{"formula": "dissociative ionization of gaseous SiF2(NH3) to SiF2⁺ + NH3 + 2e⁻ by electron impact", "xc": "PBE0-D3(BJ)//ωB97X-D3(BJ)", "remark": "not checked against measurements", "thermochemical threshold energy at 0 K [eV]": 11.34}
{"formula": "3-atom Au cluster on bare Ti-terminated TiN(111)", "case": "lowest total energy among the structures sampled, no cluster-surface reaction", "xc": "DFT (PBEsol)", "remark": "the same calculation in r2SCAN+rVV10 missed its lab check; the slab's magnetism may be an artefact", "energy per atom relative to the bulk metal [eV]": -0.86, "binding energy per atom against free atoms (positive if bound) [eV]": 4.60}
{"formula": "hydroxylated α-Al2O3 (0001) facet with bridge-bonded OH at a surface concentration of 15.3/nm²", "case": "Si atom (in C8H11O2Si; bonded to 2 O and C, and to O of the surface) of the adsorbed product of the step O-H* + SiPh(OMe)3 → O-SiPh(OMe)2* + MeOH, adsorbed at an areal density of 0.73/nm²", "xc": "HSE06 ΔSCF on r2SCAN+rVV10 geometries", "remark": "its lab check passed, but had no case like this; the product may have lower forms", "core-level Si 2p3/2 binding energy (from the vacuum level of the adsorbate-free surface, calibrated to one measured line) [eV]": 106.36}
{"formula": "gas-phase dissociation SnEt → Sn + C2H5", "xc": "PBE0-D3(BJ)//ωB97X-D3(BJ)", "remark": "not checked against measurements; an atom's spin-orbit lowering may be too small", "bond dissociation energy at 0 K [eV]": 2.00}
{"formula": "amorphous Ga-Zn mixed oxide with a molar Ga-to-Zn ratio of 5:1", "case": "O vacancy holding one H (charge 0; as H on metal; the missing O was bonded to 2 Ga and 1 Zn; nearest metals Ga at 1.8 Å, Ga at 2.0 Å, Zn at 2.4 Å, Ga at 3.1 Å and Ga at 3.1 Å)", "xc": "LAK on r2SCAN geometries", "remark": "not checked against measurements; a learned potential made the glass; this form is never the stable one in HSE06", "standard deviation of the whole ESR pattern from In, Ga and H hyperfine splittings [mT]": 43.5, "standard deviation of the whole ESR pattern from In, Ga and H hyperfine splittings (without the nucleus that adds most) [mT]": 20.3, "participation ratio of the spin (as a share of a cell of about 170 atoms)": 0.046}
{"formula": "gaseous C6F5⁺", "case": "singlet, cation of: pentafluorophenyl radical", "xc": "r2SCAN-D4//ωB97X-D3(BJ)", "remark": "a ground state's spin is unsure", "electronic energy of the triplet relative to the singlet [eV]": 0.02}
{"formula": "hydroxylated wurtzite ZnO(0001) with 5.6 bridging OH/nm²", "case": "reaction O-ZnEt* + H2O → O-Zn(OH)* + C2H6 (co-reactant's ligand exchange; following O-H* + ZnEt2 → O-ZnEt* + C2H6; the grafted Zn is bonded to one O and one OH of the surface), periodic surface cell, 1.08 nm²", "xc": "transition-state theory on r2SCAN+rVV10", "remark": "this method missed its lab check on barriers; the barrier may be largely the molecule's release from another site; the polar slab has an unscreened field", "log10 of the rate of crossing the barrier in s⁻¹ (from the gas at 1 Torr, per free site, 300 °C)": 2.2, "log10 of the rate of crossing the barrier in s⁻¹ (from the gas at 1 Torr, per free site, 400 °C)": 1.9, "log10 of the rate constant of crossing the barrier in s⁻¹ (from the adsorbed state, 100 °C)": -0.5, "log10 of the rate constant of crossing the barrier in s⁻¹ (from the adsorbed state, 200 °C)": 2.2, "log10 of the rate constant of crossing the barrier in s⁻¹ (from the adsorbed state, 300 °C)": 4.0, "log10 of the rate constant of crossing the barrier in s⁻¹ (from the adsorbed state, 400 °C)": 5.3}
{"formula": "4H-SiC", "sg": "P63mc, #186", "case": "Be_C, 4H phase, k site of the C sublattice, net charge +4, off-center relaxation of Be to a vacancy–interstitial-type geometry", "xc": "DFT (PBEsol)", "remark": "from a small supercell, whose images affect the defect strongly", "on-site force constant of Be (softest direction) [eV/Å²]": 8.4, "on-site force constant of Be (intermediate direction) [eV/Å²]": 12.7, "on-site force constant of Be (stiffest direction) [eV/Å²]": 12.8}